Nb_Hf in a stack of (010)-oriented m-HfO$_2$ between (001)-oriented TiN electrodes with an O excess of 7.5 nm⁻², 3.0 Å from the electrode's outer plane at interface 1, at a site bonded to 7 O, 9.4×10¹³ per cm² by LAK (remark: one site in one model; not checked against measurements) -> formation energy at the electrode's Fermi level (against bcc Nb and hcp Hf) 2.17 eV
Ti on Al's site in a stack of amorphous Al2O3 between Mo(110) electrodes with 6.2 more O per nm², 9.4 Å from the electrode's outer plane at interface 2, in the amorphous Al2O3, at a site bonded to 4 O, 8.9×10¹³ per cm² by r²SCAN (remark: one site in one model; not checked against measurements) -> formation energy at the electrode's Fermi level (against hcp Ti and fcc Al) 1.02 eV